{"formula": "Ca₃AlSb₃ (001)", "sg": "Pnma", "case": "top layer Ca, then CaSb", "xc": "r2SCAN+rVV10", "tensile surface stress τ averaged over in-plane directions [N/m]": -0.5}
{"formula": "Zn₂InGa₂ (001)", "sg": "I4/mmm", "case": "top layer a half layer of In, then Zn", "xc": "r2SCAN", "tensile surface stress τ averaged over in-plane directions [N/m]": 1.0}
{"formula": "Sr2RhO3", "sg": "Immm", "case": "(101) surface, ending in Sr over O", "xc": "r2SCAN", "tensile surface stress τ averaged over in-plane directions [N/m]": 0.4}
{"formula": "ZrAu₃ (010)", "sg": "Pmmn", "case": "top layer a half layer of Au, then ZrAu", "xc": "r2SCAN", "tensile surface stress τ averaged over in-plane directions [N/m]": 0.8}
{"formula": "YTa₂N₄ (100)", "sg": "Cmcm", "case": "top layer YTa₂N₄, then YTa₂N₄", "xc": "r2SCAN", "tensile surface stress τ averaged over in-plane directions [N/m]": 1.2}
{"formula": "Co3GaAl2", "sg": "P4/mmm", "case": "(001) surface, ending in half a plane of Ga over Co", "xc": "r2SCAN", "tensile surface stress τ averaged over in-plane directions [N/m]": 2.2}
{"formula": "hexagonal ZrO (101̄1)", "case": "top layer O, then Zr", "xc": "r2SCAN", "tensile surface stress τ averaged over in-plane directions [N/m]": 1.8}
{"formula": "C₁₀H₈ClMnN₃O₂ (100)", "sg": "P1̄", "case": "top layer 2 H, then H", "xc": "r2SCAN+rVV10", "tensile surface stress τ averaged over in-plane directions [N/m]": 0.0}
{"formula": "Th₂Pd₂In (201)", "sg": "P4/mbm", "case": "top layer Pd, then Th", "xc": "r2SCAN", "tensile surface stress τ averaged over in-plane directions [N/m]": 1.5}
{"formula": "Ba₂Ir₂Ga₂B (001)", "sg": "C2/m", "case": "top layer Ba, then Ga", "xc": "r2SCAN", "tensile surface stress τ averaged over in-plane directions [N/m]": 0.4}
{"formula": "TmPt₂Si₂ (103)", "sg": "I4/mmm", "case": "top layer Pt, then Si", "xc": "r2SCAN", "tensile surface stress τ averaged over in-plane directions [N/m]": 1.6}
{"formula": "Y₃Rh₃Ga₈ (100)", "sg": "Immm", "case": "top layer Y₃Rh₃Ga₈, then Y₃Rh₃Ga₈", "xc": "r2SCAN", "tensile surface stress τ averaged over in-plane directions [N/m]": 2.0}
{"formula": "Zr₅Sb₃S (112̄2)", "sg": "P6₃/mcm", "case": "top layer Sb, then 2 Zr", "xc": "r2SCAN", "tensile surface stress τ averaged over in-plane directions [N/m]": 1.5}
{"formula": "Pr2Tl", "sg": "Pmmn", "case": "(010) surface, ending in Pr over Pr2Tl2", "xc": "r2SCAN", "tensile surface stress τ averaged over in-plane directions [N/m]": 0.8}
{"formula": "Ca₂Pd₆Ge (100)", "sg": "C2/m", "case": "top layer CaPd₂, then Pd", "xc": "r2SCAN", "tensile surface stress τ averaged over in-plane directions [N/m]": 1.1}
{"formula": "Pb2UTeO8", "sg": "P21/c", "case": "(001) surface, ending in O over Pb", "xc": "r2SCAN", "tensile surface stress τ averaged over in-plane directions [N/m]": 0.4}
{"formula": "Pt₃CuAg₂ (101̄1)", "sg": "P3̄m1", "case": "top layer a half layer of Cu, then Pt", "xc": "r2SCAN", "tensile surface stress τ averaged over in-plane directions [N/m]": 2.1}
{"formula": "BaSrSiS₄ (101̄)", "sg": "P2₁/m", "case": "top layer Sr, then S", "xc": "r2SCAN+rVV10", "tensile surface stress τ averaged over in-plane directions [N/m]": 0.2}
{"formula": "Y6PtS5", "sg": "C2/m", "case": "(010) surface, ending in Y2S2 over Y2PtS", "xc": "r2SCAN", "tensile surface stress τ averaged over in-plane directions [N/m]": 0.1}
{"formula": "L12 ZrRh₃ (111)", "case": "top layer ZrRh₃, then ZrRh₃", "xc": "r2SCAN", "tensile surface stress τ averaged over in-plane directions [N/m]": 1.7}
{"formula": "VFe₂B₄ (112)", "sg": "Immm", "case": "top layer B, then FeB", "xc": "r2SCAN", "tensile surface stress τ averaged over in-plane directions [N/m]": 4.3}
{"formula": "rhombohedral YOF (0001)", "case": "top layer F, then Y", "xc": "r2SCAN", "tensile surface stress τ averaged over in-plane directions [N/m]": 2.1}
{"formula": "Co2Ga2Sn", "sg": "P-3m1", "case": "(01-11) surface, ending in Ga over Co", "xc": "r2SCAN", "tensile surface stress τ averaged over in-plane directions [N/m]": 1.0}
{"formula": "TaNi3Pt4", "sg": "I4/mmm", "case": "(101) surface, ending in half a plane of Ni over Pt, Ni, Pt and Ta", "xc": "r2SCAN", "tensile surface stress τ averaged over in-plane directions [N/m]": 2.0}
{"formula": "ThSiSe (001)", "sg": "I4/mmm", "case": "top layer Se, then Th", "xc": "r2SCAN", "tensile surface stress τ averaged over in-plane directions [N/m]": 2.3}
{"formula": "Mg2Pt", "sg": "I4/mcm", "case": "(101) surface, ending in Mg over Pt", "xc": "r2SCAN", "tensile surface stress τ averaged over in-plane directions [N/m]": 0.7}
{"formula": "Zr5BN4", "sg": "I4/m", "case": "(310) surface, ending in Zr5BN4 over Zr5BN4", "xc": "r2SCAN", "tensile surface stress τ averaged over in-plane directions [N/m]": 2.8}
{"formula": "Zr₃Ti₃SiAs₂ (101̄0)", "sg": "P6̄2m", "case": "top layer Zr, then As", "xc": "r2SCAN", "tensile surface stress τ averaged over in-plane directions [N/m]": 0.8}
{"formula": "LaPdAsO (100)", "sg": "P4/nmm", "case": "top layer LaPdAsO, then LaPdAsO", "xc": "r2SCAN", "tensile surface stress τ averaged over in-plane directions [N/m]": 0.8}
{"formula": "Hf₆NiSb₂ (101̄0)", "sg": "P6̄2m", "case": "top layer Hf, then Sb", "xc": "r2SCAN", "tensile surface stress τ averaged over in-plane directions [N/m]": 0.5}
{"formula": "Zr₂Pd₃Cu (110)", "sg": "P4mm", "case": "top layer Zr₂Pd₃Cu, then Zr₂Pd₃Cu", "xc": "r2SCAN", "tensile surface stress τ averaged over in-plane directions [N/m]": 1.7}
{"formula": "Ta₆Mo₅Mn (011)", "sg": "Immm", "case": "top layer a half layer of Mn, then Ta", "xc": "r2SCAN", "tensile surface stress τ averaged over in-plane directions [N/m]": 2.3}